Calculated properties

* Al$_3$In$_5$P$_2$Sb$_6$ (Pm, #6): rMS-RPBEl (remark: doubtful: it includes the strain energy of another functional's geometry) formation energy -0.14 eV/atom